First-principles data

With r2SCAN+rVV10 with HSE06 band edges, we obtain for the HfTe2/WS2 monolayer contact (remark: this method failed a lab check: a barrier's change between two contacts, against spectra) an electron barrier of 1.05 eV and a hole barrier of 1.02 eV.
With r2SCAN+rVV10 with HSE06 band edges, we obtain for a fcc Ag(100)/trigonal SrZn2P2(0001) stack (remark: this method failed a lab check: a barrier's change between two metals on one substrate) an electron barrier of 0.605 eV and a hole barrier of 0.840 eV.
With r2SCAN+rVV10 with HSE06 band edges, we obtain for a cubic ScS(100)/fluorite CaF2(110) stack (remark: this method failed a lab check: a barrier's change between two metals on one substrate) an electron barrier of 1.78 eV and a hole barrier of 7.71 eV.
Calculations on monolayer PtSe2 on CuZn(110) with r2SCAN+rVV10 with HSE06 band edges (remark: this method failed a lab check: a barrier's change between two contacts, against spectra) yield an electron barrier of 0.899 eV and a hole barrier of 0.842 eV.
Calculations on perovskite YScO3(100) on fluorite-type HgF2(110) with r2SCAN+rVV10 with HSE06 band edges yield a valence offset (film less substrate) of 1.72 eV and a conduction offset (film less substrate) of 5.54 eV.
Calculations on cubic NaCl(100) on sillenite Bi12SiO20(110) with r2SCAN+rVV10 with HSE06 band edges yield a valence offset (film less substrate) of -0.909 eV and a conduction offset (film less substrate) of 2.41 eV.
Calculations on R-3m PtCoO2(0001) on P3221 SiO2(10-11), fit 2 with r2SCAN+rVV10 with HSE06 band edges (remark: this method failed a lab check: a barrier's change between two metals on one substrate) yield an electron barrier of 3.64 eV and a hole barrier of 4.23 eV.
With DFT (r2SCAN), we obtain for the CuZrGeAs(102) surface [P4/nmm, No. 129] a surface energy of 1.23 J/m².
Calculations on orthorhombic BaBr2(001) on orthorhombic Rb2PtS2(011), fit 2 with r2SCAN+rVV10 with HSE06 band edges yield a valence offset (film less substrate) of -2.48 eV and a conduction offset (film less substrate) of 0.302 eV.
With r2SCAN+rVV10, we obtain for Cu(001) on top of litharge-structured SnO(001) (remark: this method failed a lab check: a work of adhesion's change between two substrates) a work of separation of 1.29 J/m², a work of adhesion (at most twice the metal's surface energy) of 1.29 J/m² and a contact angle of 111 degrees.
Calculations on ZrTl2O3 [Pnma, No. 62] with DFT (r2SCAN) (remark: the crystal is unstable) yield an energy given off on taking up solid Al of 5.44 eV per Al atom.
With r2SCAN+rVV10, we obtain for hexagonal CdSe(11-20)/cubic In2O3(100) a shortest distance across of 2.12 Å.
Calculations on tetragonal AlGaAs2(001) [zincblende (100)] on orthorhombic YCuS2(100) with r2SCAN+rVV10 with HSE06 band edges yield a valence offset (film less substrate) of 1.10 eV and a conduction offset (film less substrate) of 0.201 eV.
Calculations on rhombohedral GeTe(11-20)/rhombohedral MoS2(0001) with r2SCAN+rVV10 yield a work of separation of 0.301 J/m², a shortest distance across of 3.41 Å and an interface dipole of -0.342 eV.
With HSE06 + spin-orbit coupling, we obtain for CdS/Hg0.625Cd0.375S on InP(001) an electron barrier from the first layer into the second of -0.733 eV, a hole barrier from the first layer into the second of -0.432 eV, a computed first layer's gap of 2.09 eV and a computed second layer's gap of 0.926 eV.
Calculations on orthorhombic PdS2(001) on cubic CsCl(110) with r2SCAN+rVV10 with HSE06 band edges yield a valence offset (film less substrate) of 1.51 eV and a conduction offset (film less substrate) of -4.17 eV.
With r2SCAN+rVV10, we obtain for I41/amd HfSiO4(100) on I4/mmm Bi2O2Se(101) a work of separation of 0.337 J/m², a shortest distance across of 2.73 Å and an interface dipole of 0.0363 eV.
With r2SCAN+rVV10, we obtain for hexagonal Tc(0001)/trigonal BiPO4(10-10), fit 3 a shortest distance across of 2.06 Å.
Calculations on orthorhombic CrSBr(001)/rhombohedral Al2O3(01-12) with r2SCAN+rVV10 yield a work of separation of 0.331 J/m², a shortest distance across of 3.12 Å and an interface dipole of -0.618 eV.
Calculations on a GaAs/AlAs heterostructure on a (110) GaAs0.25P0.75 substrate with HSE06 + spin-orbit coupling yield an electron barrier from the first layer into the second of -0.433 eV, a hole barrier from the first layer into the second of 0.573 eV, a computed first layer's gap of 1.36 eV and a computed second layer's gap of 1.50 eV. In experiments on the interface of AlAs with GaAs, the valence band offset is 0.4 eV (in size, (110) face, GaAs grown on AlAs, approximate, XPS). In experiments on the interface of GaAs with AlAs, the conduction band offset is 0.29 eV (AlAs's edge is the higher, 300 K).
Calculations on Fm-3m MgSe(100) on Cmce P(010) with r2SCAN+rVV10 yield a work of separation of 0.338 J/m², a shortest distance across of 3.36 Å and an interface dipole of -0.0961 eV.
With r2SCAN+rVV10, we obtain for P63/mmc Ru(10-10) on R-3c NaNO3(10-14) (remark: this method failed a lab check: work of separation) a work of separation of 0.595 J/m².
With r2SCAN+rVV10, we obtain for tetragonal CuBSe2(110)/rhombohedral Bi2Te2Se(0001) a work of separation of 0.246 J/m², a shortest distance across of 3.45 Å and an interface dipole of -0.0443 eV.
Calculations on the (40-1) surface of VAs2 [C2/m] with DFT (r2SCAN) yield a work function of 4.84 eV.